atomic H adlayer on Si-terminated tetragonal MoSi2(112), cell cross-section 1.24 nm^2 / rev-vdW-DF2 (remark: not checked against measurements; the surface itself rearranges) / mean formation energy per adsorbate (14.5 per nm², against H2(g)): -0.18 eV / mean formation energy per adsorbate (16.9 per nm², against H2(g)): -0.13 eV / mean formation energy per adsorbate (19.4 per nm², against H2(g)): -0.09 eV
Si-terminated RhSi(011) surface (MnP type, axes b < a < c) with adsorbed I atoms, cell cross-section 1.58 nm^2 / rev-vdW-DF2 (remark: not checked against measurements) / mean formation energy per adsorbate (0.6 per nm², against I2(g)): -1.45 eV / mean formation energy per adsorbate (2.5 per nm², against I2(g)): -1.44 eV / mean formation energy per adsorbate (3.8 per nm², against I2(g)): -1.47 eV / mean formation energy per adsorbate (5.1 per nm², against I2(g)): -1.46 eV / mean formation energy per adsorbate (6.3 per nm², against I2(g)): -1.39 eV / mean formation energy per adsorbate (7.6 per nm², against I2(g)): -1.33 eV